Relaxed structures from a DFT study of interstitial N near the interface of SiO2 on Si3N4

They can include metastable forms and reference structures, such as a clean host or a free molecule. Learned potentials proposed many of the starting structures, and made any amorphous part.

A periodic cell (H11N82O75Si97, charge +1), relaxed in HSE06:
265
Lattice="11.3 0 0 0 11.3 0 0.0291 0.0511 25.4063" pbc="T T T"
O 6.352 10.139 0.118
Si 6.91 8.617 0.24
N 1.85 6.494 0.35
Si 3.256 9.736 0.291
O 9.018 5.941 0.367
N 10.766 7.878 0.449
O 10.538 10.583 0.361
Si 9.707 2.251 0.721
O 5.025 5.927 0.815
N 4.235 8.378 0.805
N 1.724 9.277 0.885
O 11.15 2.956 0.984
Si 1.214 2.024 1.082
Si 6.165 4.808 1.098
N 3.835 11.149 1.07
N 8.362 3.091 1.286
Si 3.535 3.839 1.317
Si 5.568 10.912 1.261
Si 10.06 6.617 1.399
N 6.333 1.037 1.603
O 2.622 2.547 1.683
N 5.14 3.517 1.726
N 6.677 7.959 1.824
N 9.34 0.883 1.883
Si 10.685 11.124 1.912
N 11.264 5.512 1.982
Si 1.582 6.143 1.964
Si 7.837 1.594 2.075
N 0.745 0.879 2.236
N 2.774 4.974 2.33
N 7.17 5.278 2.433
Si 5.086 8.42 2.358
Si 1.371 9.191 2.581
Si 5.583 2.156 2.704
Si 8.102 3.889 2.794
N 5.267 10.058 2.781
Si 7.464 6.921 2.932
N 9.217 7.103 2.89
N 11.055 9.774 2.894
Si 3.821 11.019 2.858
H 10.345 9.053 2.962
N 1.544 7.542 3.085
N 7.134 2.545 3.406
Si 11.06 4.596 3.418
H 3.715 6.854 3.445
N 2.461 10.179 3.508
N 4.377 1.256 3.606
N 0.96 3.414 3.732
N 9.577 3.825 3.705
N 4.47 7.482 3.672
Si 0.794 1.69 3.837
Si 2.458 4.231 3.831
H 9.792 1.729 4.096
N 10.585 1.282 4.523
Si 9.747 6.691 4.505
N 11.247 5.966 4.62
N 6.912 7.348 4.565
N 2.485 5.639 4.74
Si 1.421 6.893 4.717
N 2.051 1.133 4.904
N 3.531 3.513 4.958
Si 3.612 1.854 5.067
H 7.558 2.436 5.133
N 8.55 5.519 5.105
Si 5.324 7.193 5.124
Si 1.997 10.708 5.092
Si 9.163 3.989 5.426
Si 10.45 0.296 5.846
N 9.365 7.751 5.822
N 0.476 10.412 5.755
N 8.196 2.676 5.907
Si 3.396 4.951 5.943
Si 7.885 6.81 5.886
N 4.931 5.673 6.008
H 5.657 10.705 6.094
N 1.948 7.64 6.222
H 10.991 4.939 6.348
N 3.137 10.112 6.254
N 9.087 10.662 6.281
N 5.159 8.282 6.501
N 4.272 1.508 6.638
N 10.313 4.244 6.637
Si 3.446 8.48 6.781
Si 4.445 11.089 6.812
Si 9.435 9.052 6.866
N 10.896 0.81 7.409
N 2.412 5.064 7.4
Si 5.877 5.244 7.384
N 7.094 6.514 7.35
Si 7.551 2.466 7.459
N 6.138 3.518 7.522
Si 0.541 10.627 7.467
Si 1.95 6.708 7.731
N 7.82 9.133 7.704
Si 8.123 10.859 7.711
N 6.936 0.818 7.777
Si 6.442 8.103 7.753
N 10.887 9.26 7.95
Si 4.766 2.524 8.02
Si 10.348 3.778 8.243
N 3.29 7.611 8.296
N 1.761 0.216 8.401
N 0.665 3.116 8.378
N 8.977 2.73 8.481
N 4.438 10.757 8.515
Si 0.62 1.464 8.551
Si 2.081 3.976 8.687
N 5 5.442 8.841
N 0.692 6.891 8.92
N 3.332 2.889 8.956
Si 5.817 0.358 9.076
N 8.958 11.181 9.202
N 5.764 8.027 9.336
Si 0.357 8.534 9.259
Si 4.417 6.941 9.405
Si 2.924 10.787 9.442
Si 9.373 1.515 9.599
N 5.394 1.896 9.573
N 10.322 4.822 9.606
H 5.455 4.925 9.585
N 1.851 9.436 9.829
H 9.414 5.031 9.994
N 11.067 1.33 10.107
N 1.827 4.817 10.172
Si 0.357 5.71 10.202
N 6.534 10.604 10.172
Si 3.927 2.186 10.449
Si 5.923 9.08 10.622
Si 8.061 11.156 10.647
N 10.965 8.677 10.842
N 3.469 0.493 10.878
N 8.366 1.567 10.97
N 3.964 6.511 11.032
H 8.886 7.017 11.011
Si 3.046 5.022 11.344
Si 1.22 9.21 11.383
N 4.404 9.221 11.442
Si 11.276 0.71 11.61
N 3.7 3.403 11.709
N 11.286 6.279 11.828
Si 10.046 7.526 11.758
O 6.932 8.704 11.855
N 0.898 10.733 12.141
Si 4.253 10.796 12.133
Si 3.823 7.777 12.231
N 8.486 10.774 12.283
N 2.098 8.109 12.398
Si 8.73 1.191 12.576
N 10.413 1.515 12.817
O 2.345 5.462 12.769
N 5.807 11.107 12.85
Si 1.263 6.668 12.928
Si 7.14 9.929 12.931
O 5.263 4.812 13.118
N 9.594 8.117 13.304
Si 4.265 3.535 13.385
O 3.242 10.651 13.407
H 10.22 8.841 13.641
O 7.686 1.731 13.672
N 4.721 7.385 13.727
Si 1.663 10.779 13.678
O 5.098 2.215 13.768
O 7.398 6.682 13.81
Si 6.205 1.083 13.938
Si 5.874 6.07 13.953
O 1.324 0.947 14.183
Si 11.27 1.836 14.259
O 0.576 3.315 14.434
Si 8.306 7.913 14.425
O 0.942 6.995 14.495
N 7.34 9.354 14.531
O 3.179 3.645 14.629
O 1.027 9.653 14.624
Si 4.612 8.299 15.241
O 6.286 0.332 15.362
O 10.29 1.369 15.423
O 6.042 5.295 15.367
Si 1.46 8.271 15.382
Si 1.813 3.45 15.517
O 3.046 8.314 15.594
Si 6.135 10.022 15.672
N 3.6 0.08 15.921
O 8.905 7.823 15.927
N 4.016 1.052 16.179
O 5.419 7.466 16.419
O 1.731 2.098 16.453
O 1.384 4.677 16.498
Si 6.141 6.056 16.78
Si 10.083 1.909 16.933
O 10.333 5.969 16.9
O 0.832 8.33 16.854
O 10.38 3.473 17.008
O 8.555 1.61 17.249
Si 9.088 6.912 17.259
O 6.115 10.014 17.323
Si 11.279 4.759 17.352
O 7.632 6.203 17.39
O 1.705 10.748 17.59
Si 1.389 1.057 17.696
O 5.308 5.151 17.777
O 11.103 1.157 17.924
Si 1.108 9.32 18.123
O 4.621 2.797 18.422
Si 7.827 1.852 18.659
O 7.177 3.328 18.653
O 9.436 7.611 18.683
O 10.962 9.691 18.725
Si 5.763 10.783 18.719
O 6.694 0.766 18.837
Si 5.693 3.958 18.78
O 4.293 0.149 18.885
O 2.24 1.647 18.913
O 0.268 4.852 18.919
Si 3.816 1.66 19.243
O 2.025 8.479 19.181
Si 9.853 8.9 19.585
O 8.914 1.578 19.805
O 8.488 9.705 19.834
O 5.972 9.851 20.03
O 5.648 4.677 20.21
O 3.77 6.613 20.198
Si 2.42 7.497 20.436
Si 0.642 4.932 20.484
O 1.82 3.85 20.722
O 3.968 2.188 20.755
O 1.208 6.443 20.751
Si 7.313 9.891 20.944
Si 4.767 5.689 21.103
O 10.529 8.778 21.065
Si 8.897 1.018 21.323
O 10.619 4.537 21.367
Si 3.11 3.31 21.541
O 7.594 0.063 21.605
O 10.182 0.085 21.626
O 2.786 8.442 21.705
O 3.917 4.638 22.004
O 5.753 6.604 21.968
O 8.931 2.41 22.145
O 7.286 8.723 22.058
Si 10.799 9.986 22.148
O 1.082 10.28 22.362
Si 10.033 3.539 22.533
O 2.646 2.495 22.827
Si 6.815 7.396 22.881
O 11.284 2.67 23.043
Si 2.154 9.223 22.959
O 8.078 6.443 23.253
O 10.13 9.487 23.523
Si 1.404 2.947 23.715
O 9.363 4.325 23.775
O 1.448 4.625 23.795
O 1.263 8.163 23.802
O 3.706 6.551 24.016
O 3.213 9.829 24.044
N 6.147 7.766 24.409
Si 8.343 5.37 24.454
Si 2.57 5.507 24.586
H 9.637 1.782 24.768
O 1.534 1.878 24.928
O 6.942 4.766 25.038
Si 4.735 7.161 25.145
Si 9.994 9.273 25.11
O 3.393 4.24 25.178
Si 1.114 8.003 25.394
O 8.484 8.873 25.378

A periodic cell (H11N82O75Si97, net moment 1 μB), relaxed in HSE06:
265
Lattice="11.3 0 0 0 11.3 0 0.0291 0.0511 25.4063" pbc="T T T"
O 6.292 10.158 0.146
Si 6.861 8.64 0.247
N 1.781 6.479 0.346
Si 3.214 9.733 0.314
O 10.487 10.606 0.342
O 8.993 5.911 0.369
N 10.714 7.88 0.438
Si 9.617 2.262 0.701
O 4.989 5.928 0.791
N 4.184 8.373 0.82
N 1.669 9.278 0.872
O 11.064 2.96 0.955
Si 1.136 2.039 1.075
Si 6.117 4.803 1.081
N 3.767 11.153 1.094
N 8.283 3.106 1.296
Si 3.467 3.845 1.334
Si 5.497 10.921 1.292
Si 9.999 6.629 1.409
N 6.253 1.048 1.63
O 2.54 2.56 1.691
N 5.076 3.524 1.73
N 9.247 0.886 1.837
N 6.615 7.979 1.829
Si 10.605 11.146 1.898
N 11.19 5.521 2.005
Si 1.509 6.145 1.966
Si 7.759 1.61 2.084
N 0.662 0.899 2.227
N 2.702 4.979 2.34
N 7.097 5.294 2.426
Si 5.021 8.428 2.376
Si 1.29 9.207 2.568
Si 5.503 2.168 2.729
Si 8.018 3.907 2.803
N 5.191 10.066 2.807
Si 7.378 6.934 2.946
N 9.133 7.124 2.888
H 10.26 9.065 2.939
N 10.97 9.784 2.857
Si 3.742 11.031 2.889
N 1.454 7.556 3.07
N 7.059 2.562 3.416
Si 10.959 4.633 3.458
H 3.598 6.9 3.45
N 2.365 10.198 3.51
N 4.292 1.278 3.639
N 0.854 3.441 3.741
N 9.47 3.862 3.74
N 4.377 7.496 3.677
Si 0.686 1.713 3.832
Si 2.359 4.252 3.847
H 9.714 1.921 4.098
N 10.437 1.309 4.442
Si 9.629 6.731 4.521
N 11.133 6.01 4.64
N 6.793 7.394 4.563
N 2.386 5.679 4.729
Si 1.315 6.93 4.712
N 1.938 1.159 4.898
N 3.405 3.537 4.995
Si 3.502 1.874 5.105
N 8.406 5.572 5.094
Si 5.213 7.21 5.143
Si 1.861 10.738 5.088
H 7.392 2.469 5.196
Si 8.994 4.039 5.452
N 0.291 10.446 5.657
Si 10.241 0.334 5.769
N 9.228 7.8 5.817
Si 7.755 6.867 5.9
N 8.032 2.725 5.957
Si 3.281 5.003 5.957
N 4.846 5.669 5.998
N 1.816 7.715 6.192
N 3.033 10.162 6.234
N 8.871 10.711 6.249
H 10.796 5.037 6.37
N 5.025 8.279 6.534
H 5.506 10.67 6.459
N 4.144 1.547 6.688
N 10.124 4.336 6.655
Si 3.316 8.54 6.766
Si 9.246 9.111 6.851
Si 4.231 11.147 6.986
N 10.68 0.866 7.313
N 2.256 5.192 7.369
Si 5.775 5.28 7.406
N 6.976 6.571 7.374
Si 0.318 10.663 7.363
Si 7.434 2.498 7.546
N 6.034 3.553 7.642
Si 1.79 6.814 7.726
N 7.654 9.179 7.708
Si 7.94 10.911 7.734
Si 6.294 8.15 7.826
N 6.755 0.882 7.92
N 10.707 9.298 7.892
N 1.597 0.251 8.114
Si 4.646 2.563 8.086
N 0.544 3.179 8.246
Si 10.208 3.814 8.239
N 3.119 7.732 8.297
Si 0.487 1.52 8.395
N 8.89 2.726 8.502
Si 1.916 4.079 8.618
N 4.159 10.866 8.715
N 4.881 5.562 8.81
N 3.238 3.117 8.882
N 0.539 6.96 8.925
Si 5.622 0.381 9.243
Si 0.149 8.61 9.245
N 8.842 11.168 9.174
Si 4.261 7.035 9.372
N 5.586 8.162 9.438
Si 2.529 11.005 9.425
Si 9.373 1.464 9.568
N 10.159 4.886 9.575
H 5.235 5.01 9.58
N 5.063 1.876 9.708
N 1.568 9.604 9.82
N 11.053 1.291 9.96
N 1.639 4.819 10.153
H 9.339 4.797 10.155
Si 0.189 5.751 10.198
N 6.435 10.655 10.301
Si 3.542 2.334 10.418
N 2.366 1.038 10.67
Si 8.024 11.181 10.668
N 10.744 8.714 10.809
Si 5.843 9.136 10.835
N 3.744 6.534 10.926
N 8.414 1.577 10.969
H 8.689 7.035 11.109
Si 2.867 5.052 11.318
Si 0.616 0.903 11.367
Si 0.983 9.277 11.39
N 3.696 3.548 11.701
N 11.082 6.258 11.832
Si 9.902 7.547 11.755
O 7.014 8.732 11.93
N 4.44 9.177 11.885
Si 3.496 7.756 12.092
N 1.814 8.055 12.226
N 8.68 10.76 12.223
N 0.904 10.708 12.262
Si 9.054 1.178 12.481
N 10.758 1.612 12.597
O 2.137 5.43 12.72
Si 1.083 6.648 12.918
Si 7.439 9.915 13.007
O 5.708 4.705 13.124
N 6.069 10.994 13.081
Si 4.536 3.546 13.263
N 9.674 8.204 13.331
H 10.162 9.085 13.437
Si 4.612 10.133 13.387
O 5.35 2.192 13.547
O 3.285 11.054 13.529
O 7.993 1.65 13.639
N 3.864 7.264 13.655
Si 1.715 10.711 13.77
Si 6.475 1.123 13.937
O 7.626 6.713 13.912
Si 0.11 1.846 14.14
Si 6.279 5.825 14.139
O 1.172 3.055 14.221
N 4.914 6.86 14.341
O 0.957 6.889 14.534
O 0.94 0.533 14.604
O 3.596 3.75 14.607
Si 8.51 7.959 14.561
O 1.624 9.382 14.644
N 7.634 9.44 14.662
N 4.93 9.494 15
O 10.235 2.079 15.2
Si 2.254 3.276 15.42
O 6.42 0.554 15.469
Si 1.644 8.022 15.499
O 6.569 5.178 15.58
Si 4.615 7.935 15.639
Si 6.365 10.217 15.652
O 9.132 7.75 16.029
O 2.467 1.862 16.232
O 3.105 7.704 16.159
O 1.563 4.346 16.468
O 5.754 7.451 16.723
Si 10.262 1.968 16.804
O 10.589 5.832 16.854
O 0.804 8.312 16.854
Si 6.496 6.018 16.968
O 8.788 1.515 17.215
O 0.144 0.991 17.286
Si 9.416 6.829 17.329
O 6.267 10.028 17.27
Si 1.748 0.902 17.376
Si 0.244 4.653 17.401
O 10.568 3.384 17.47
O 2.031 10.586 17.483
O 7.964 6.156 17.623
O 5.564 5.114 17.876
Si 1.261 9.271 18.093
O 4.773 2.765 18.436
Si 8.043 1.782 18.612
O 2.332 1.58 18.728
O 7.365 3.249 18.688
O 9.851 7.557 18.715
Si 5.905 10.784 18.66
O 4.437 0.147 18.806
O 6.883 0.726 18.806
Si 5.879 3.876 18.84
O 11.177 9.775 18.778
O 0.614 5.025 18.911
Si 3.883 1.629 19.17
O 2.123 8.381 19.174
Si 10.084 8.9 19.595
O 9.137 1.476 19.749
O 8.639 9.575 19.819
O 6.107 9.822 19.951
O 3.853 6.541 20.229
O 5.773 4.572 20.286
Si 0.751 4.951 20.512
Si 2.52 7.458 20.468
O 3.938 2.1 20.712
O 1.846 3.79 20.759
O 1.326 6.428 20.905
Si 7.433 9.834 20.885
Si 4.845 5.598 21.124
O 10.702 8.792 21.096
Si 9.011 0.993 21.287
O 10.662 4.548 21.302
Si 3.141 3.231 21.544
O 7.72 11.314 21.531
O 10.291 0.098 21.677
O 2.871 8.454 21.71
O 3.98 4.541 22.003
O 5.786 6.547 22.003
O 7.303 8.703 22.034
O 8.96 2.42 22.054
Si 10.894 9.995 22.19
O 1.166 10.304 22.427
Si 10.045 3.56 22.472
O 2.664 2.449 22.848
Si 6.815 7.404 22.891
O 11.283 2.687 23.008
Si 2.212 9.201 22.972
O 8.086 6.479 23.288
O 10.152 9.477 23.522
Si 1.402 2.941 23.695
O 9.333 4.334 23.707
O 1.447 4.62 23.755
O 1.282 8.149 23.791
O 3.668 6.554 24.017
O 3.25 9.807 24.07
Si 8.325 5.361 24.445
N 6.109 7.794 24.402
Si 2.531 5.511 24.586
H 9.527 1.829 24.735
O 1.484 1.893 24.926
O 6.913 4.764 25.022
Si 4.7 7.175 25.141
Si 9.954 9.285 25.106
O 3.342 4.245 25.193
Si 1.068 7.999 25.381
O 8.434 8.902 25.359

A periodic cell (H11N82O75Si97, charge -1), relaxed in HSE06:
265
Lattice="11.3 0 0 0 11.3 0 0.0291 0.0511 25.4063" pbc="T T T"
O 6.326 10.138 0.132
Si 6.895 8.62 0.238
N 1.816 6.466 0.338
Si 3.25 9.72 0.303
O 10.512 10.594 0.35
O 9.013 5.916 0.37
N 10.749 7.867 0.434
Si 9.657 2.245 0.706
O 5.02 5.907 0.791
N 4.216 8.358 0.808
O 11.108 2.945 0.935
N 1.703 9.269 0.86
Si 1.177 2.024 1.075
Si 6.15 4.785 1.088
N 3.808 11.139 1.081
N 8.325 3.094 1.295
Si 3.503 3.832 1.334
Si 5.537 10.905 1.282
Si 10.032 6.62 1.41
N 6.295 1.032 1.623
O 2.58 2.546 1.691
N 5.111 3.506 1.727
N 6.651 7.96 1.815
N 9.288 0.877 1.853
Si 10.643 11.136 1.908
N 11.224 5.509 1.992
Si 1.543 6.136 1.961
Si 7.798 1.599 2.087
N 0.695 0.892 2.228
N 2.738 4.972 2.329
N 7.135 5.277 2.423
Si 5.057 8.41 2.368
Si 1.333 9.198 2.564
Si 5.542 2.151 2.727
Si 8.061 3.894 2.806
N 5.23 10.05 2.793
Si 7.415 6.919 2.939
N 9.169 7.115 2.878
N 11.013 9.772 2.859
Si 3.784 11.021 2.884
H 10.302 9.055 2.951
N 1.494 7.548 3.056
N 7.096 2.549 3.41
H 3.635 6.873 3.424
Si 10.997 4.628 3.453
N 2.405 10.192 3.495
N 4.335 1.265 3.634
N 0.895 3.439 3.726
N 9.513 3.851 3.733
N 4.414 7.467 3.653
Si 0.729 1.713 3.839
Si 2.397 4.251 3.842
H 9.744 1.86 4.137
N 10.505 1.3 4.482
Si 9.675 6.732 4.516
N 6.824 7.361 4.544
N 11.177 6.008 4.623
N 2.425 5.676 4.72
Si 1.356 6.929 4.708
N 1.988 1.155 4.883
N 3.444 3.538 4.979
Si 3.544 1.878 5.105
N 8.474 5.568 5.097
Si 5.241 7.189 5.131
Si 1.913 10.732 5.087
H 7.415 2.503 5.205
Si 9.058 4.036 5.456
N 0.372 10.425 5.692
Si 10.358 0.328 5.826
N 9.255 7.818 5.777
Si 7.795 6.86 5.884
N 8.062 2.756 5.957
Si 3.308 4.999 5.961
N 4.871 5.661 6.006
N 1.851 7.716 6.179
N 3.09 10.165 6.206
N 8.948 10.748 6.246
H 10.901 4.977 6.37
H 5.542 10.729 6.354
N 5.056 8.28 6.483
N 10.219 4.282 6.64
N 4.174 1.574 6.684
Si 3.355 8.545 6.752
Si 9.291 9.13 6.82
Si 4.279 11.163 6.956
N 7.008 6.567 7.345
N 10.832 0.834 7.362
N 2.277 5.19 7.366
Si 5.796 5.291 7.429
Si 0.437 10.615 7.426
Si 7.478 2.512 7.548
N 7.685 9.194 7.632
N 6.07 3.568 7.663
Si 1.812 6.82 7.724
Si 7.984 10.92 7.709
Si 6.334 8.156 7.769
N 6.809 0.904 7.883
N 10.729 9.266 7.863
Si 4.666 2.583 8.104
Si 10.293 3.749 8.23
N 1.712 0.122 8.281
N 0.628 3.126 8.28
N 3.139 7.748 8.284
Si 0.641 1.448 8.48
N 8.954 2.685 8.482
Si 1.958 4.089 8.642
N 4.264 10.85 8.646
N 4.888 5.584 8.829
N 3.268 3.124 8.908
N 0.531 6.925 8.894
Si 5.666 0.422 9.186
Si 0.1 8.562 9.238
N 8.889 11.132 9.154
N 5.658 8.155 9.337
Si 4.298 7.088 9.383
Si 9.431 1.422 9.557
N 10.204 4.839 9.559
H 5.239 5.028 9.6
Si 2.727 10.741 9.63
N 5.082 1.884 9.707
N 1.466 9.509 9.843
N 11.093 1.286 9.992
H 9.427 4.656 10.176
N 1.696 4.864 10.166
Si 0.211 5.735 10.186
N 6.452 10.706 10.24
Si 3.55 2.321 10.448
Si 5.622 9.279 10.644
Si 8.03 11.145 10.632
N 2.401 1.014 10.76
N 10.63 8.648 10.784
N 8.441 1.528 10.939
N 3.762 6.652 10.969
N 3.939 9.507 10.994
H 8.618 6.924 11.165
Si 2.93 5.133 11.333
Si 0.635 0.896 11.394
Si 0.845 9.248 11.395
N 3.707 3.585 11.706
N 11.083 6.226 11.822
Si 9.844 7.473 11.758
Si 3.43 8.117 11.865
O 6.645 8.793 11.883
N 8.504 10.709 12.236
N 1.749 8.094 12.267
N 0.792 10.684 12.264
Si 8.983 1.121 12.481
N 10.68 1.578 12.62
O 2.22 5.51 12.753
Si 1.078 6.647 12.902
Si 7.179 9.911 12.971
O 5.503 4.916 13.143
N 5.831 10.984 13.2
Si 4.481 3.634 13.298
N 9.62 8.197 13.305
N 4.383 8.35 13.288
H 10.05 9.113 13.343
O 7.9 1.612 13.605
O 5.353 2.317 13.633
O 3.124 10.879 13.659
O 7.583 6.729 13.843
Si 4.492 10.032 13.79
Si 1.535 10.648 13.799
Si 6.379 1.132 13.978
Si 6.072 6.132 14.06
Si 11.313 1.841 14.154
O 1.066 3.061 14.234
N 4.895 7.361 14.21
O 0.847 6.823 14.519
Si 8.433 7.977 14.51
O 0.853 0.539 14.624
O 3.496 3.77 14.629
N 7.48 9.413 14.63
O 1.225 9.358 14.684
O 10.152 2.06 15.242
Si 2.159 3.281 15.42
O 6.457 0.604 15.529
O 6.25 5.444 15.51
Si 1.431 7.993 15.49
N 4.816 9.72 15.469
Si 4.509 8.058 15.725
Si 6.401 10.275 15.784
O 2.951 7.742 15.972
O 9.069 7.772 15.989
O 2.4 1.864 16.228
O 1.444 4.332 16.483
Si 10.21 1.926 16.84
O 10.436 5.794 16.88
O 5.467 7.475 16.905
O 0.713 8.212 16.925
Si 6.309 6.087 16.974
O 0.114 0.978 17.321
O 8.761 1.416 17.29
Si 9.29 6.851 17.299
Si 1.719 0.865 17.355
Si 0.126 4.636 17.415
O 6.567 10.082 17.4
O 1.974 10.537 17.447
O 10.474 3.348 17.519
O 7.807 6.232 17.568
O 5.507 5.044 17.855
Si 1.227 9.228 18.096
O 4.804 2.703 18.429
O 2.354 1.5 18.708
Si 8.05 1.779 18.681
O 7.395 3.26 18.672
O 9.734 7.572 18.695
Si 5.978 10.787 18.737
O 4.472 0.084 18.768
Si 5.889 3.839 18.823
O 11.161 9.747 18.803
O 0.531 5.024 18.916
O 6.857 0.789 19.012
Si 3.905 1.563 19.141
O 2.126 8.36 19.17
Si 10.046 8.884 19.596
O 9.158 1.498 19.813
O 8.635 9.615 19.855
O 6.109 9.832 20.044
O 3.875 6.52 20.207
O 5.796 4.548 20.268
Si 0.747 4.928 20.504
Si 2.539 7.431 20.454
O 3.934 2.053 20.684
O 1.849 3.762 20.716
O 1.35 6.396 20.895
Si 7.45 9.834 20.95
Si 4.864 5.572 21.101
O 10.677 8.752 21.096
Si 9.039 0.979 21.338
O 10.68 4.526 21.332
Si 3.145 3.199 21.502
O 7.756 11.298 21.621
O 10.327 0.076 21.684
O 2.903 8.415 21.702
O 3.985 4.511 21.962
O 5.803 6.519 21.99
O 8.985 2.396 22.123
O 7.344 8.669 22.063
Si 10.915 9.96 22.178
O 1.194 10.259 22.389
Si 10.079 3.538 22.508
O 2.683 2.429 22.819
Si 6.837 7.362 22.891
O 11.32 2.66 23.024
Si 2.243 9.172 22.959
O 8.104 6.426 23.275
O 10.194 9.461 23.527
Si 1.445 2.922 23.697
O 9.386 4.316 23.748
O 1.484 4.601 23.749
O 1.313 8.126 23.784
O 3.705 6.529 24.011
O 3.276 9.79 24.055
N 6.141 7.764 24.399
Si 8.354 5.338 24.458
Si 2.565 5.492 24.584
H 9.558 1.797 24.747
O 1.543 1.874 24.927
O 6.942 4.739 25.026
Si 4.73 7.153 25.141
Si 9.988 9.272 25.11
O 3.374 4.224 25.189
O 8.466 8.885 25.342
Si 1.102 7.986 25.376
